Sr8SnPbO12 in No. 148 by PBEsol => electron effective mass 0.42 m_0
Rb6HgS4 in No. 186, Al(Hg), 1 in 4 by vdW-DF-C09 (remark: doubtful: the moment doesn't fit the electron count, so bands are partly filled on this k-mesh) => calculated widest DOS gap near the Fermi level E_F 1.393 eV, calculated energy gap between occupied and unoccupied states 0.000 eV
TiPd3Zn2 (110) in No. 123, 8.1 Å film by r2SCAN => calculated bandgap 0.00 eV
YSc4N5 in I4/m, (100) surface, 3.6 Å film by r2SCAN => mean NN distance 2.109 Å, slab thickness d between the centres of the outermost atoms 3.052 Å, minimum interatomic distance 2.057 Å